Computed values

compound; system; functional; remark; C_Q (e²qQ/h) of ¹⁷O [MHz]
a-InGaZnO₄ obtained at a quenching rate of 3 K ps⁻¹; O atom (bonded to 3 In and 1 Zn at 1.96 to 2.36 Å), non-defective cell, melt-quench realization 4; HSE06 on r2SCAN geometries; "such values missed their lab check; a learned potential made the glass"; -2.42